Simulation summary

Calculations on Ge₆Ru₇Sc₄ (space group Im3̄m, no. 229) with r2SCAN yield a formation energy from the elements of -0.7 eV atom⁻¹.
With HSE06 with spin-orbit coupling, we obtain for zinc-blende ZnTe a difference between the minimum direct gap and the fundamental gap (HSE06+SOC) of 0.00 eV.